compound & symmetry & case & method & remark & formation energy [eV per atom] & measured \\
\hline
S3 Te1 W1 Zr1 & P3m1, no. 156 & - & HSE06 hybrid DFT & doubtful: it includes the strain energy of another functional's geometry & -0.79 & - \\
MoSi2-type TaNi2 & - & - & DFT-LDA & - & -0.36 & - \\
intermetallic Hf2Mo & I4/mmm, no. 139 & - & OFR2 & - & -0.01 & - \\
magnesium mercury zinc selenide MgHgZnSe3 & Cm, no. 8 & - & PET-OMAD-S (machine-learned potential) & - & -0.68 & - \\
Ba6 Se5 Te3 Zr1 & Fmm2, no. 42 & - & r²SCAN+D3(BJ)-ATM & doubtful: it includes the strain energy of another functional's geometry & -2.06 & - \\
gold vanadium telluride Au3VTe4 & P-43m, no. 215 & - & DFT (PBEsol) & doubtful: two programs disagree under PBEsol & -0.13 & - \\
CsC8 & P6/mmm & - & r²SCAN+rVV10 & - & -0.13 & CsC8 (phase not stated): formation enthalpy = -83.2 kJ/mol \\
O8 Pb1 Si1 Sn2 & C2/m, no. 12 & - & r2SCAN meta-GGA & - & -1.81 & - \\
yttrium nickel germanide YNi4Ge & Cmmm, no. 65 & - & r2SCAN meta-GGA & - & -0.49 & - \\
Al2NiSi & P63/mmc & - & DFT-LDA & - & -0.19 & - \\
yttrium palladium zinc oxide Y2PdZnO6 & R-3, no. 148 & - & DFT (PBEsol) & - & -2.22 & - \\
C1 Hf3 N3 Ti1 & I4mm, no. 107 & - & PET-OMat-S (machine-learned potential) & - & -1.62 & - \\
Li2PbGeTe2SSe & Cm & - & r2SCAN meta-GGA & - & -0.73 & - \\
LiFe2Si & Fm-3m & - & RPA@PBEsol & doubtful: it includes the strain energy of another functional's geometry & -0.08 & - \\
tantalum arsenide TaAs2 & P4/nmm, no. 129 & - & r2SCAN meta-GGA & - & -0.26 & - \\
CaFe2O4-type SrSc2O4 & - & - & SevenNet-l3i5 (machine-learned potential) & - & -3.35 & - \\
zircon-type ScVO4 & I41/amd & - & r2SCAN meta-GGA & - & -3.15 & - \\
intermetallic Ir2PtNi & I-4m2, no. 119 & - & PET-OMat-S (machine-learned potential) & - & 0.00 & - \\
ordered Cd0.5Zn0.5Sn0.5Ge0.5S2 & Pm, no. 6 & - & r2SCAN meta-GGA & - & -0.57 & - \\
ordered Sr2Mg0.5Zn0.5AlIn2 & P1, no. 1 & - & HSE06 hybrid DFT & - & -0.39 & - \\
ScHfSb & P4/nmm & - & DFT-LDA & doubtful: it includes the strain energy of another functional's geometry & -0.72 & - \\
Hf2Pt3Al & R-3m & - & DFT (PBEsol) & - & -0.96 & - \\
yttrium bismuth copper oxide YBiCu2O4 & P-3m1, no. 164 & m/n superlattice, m = 1, n = 1 & SevenNet-l3i5+D3(BJ) (machine-learned potential) & - & -1.60 & - \\
Hf3 S2 Se1 & Cmcm, no. 63 & - & DFT (PBEsol) & - & -1.42 & - \\